{"formula": "HfPt₂Au", "case": "(110) slab, ca. 12 Å thick, outermost gold exchanged for silver", "xc": "r2SCAN meta-GGA", "vacuum work function [eV]": 4.61}
{"formula": "Zr₅ZnSn₃", "sg": "P6₃/mcm, no. 193", "case": "Al on the Zn site, 1/4 substitution", "xc": "r2SCAN meta-GGA", "density of states within about 0.4 eV of the Fermi energy [states/eV per atom]": 0.655}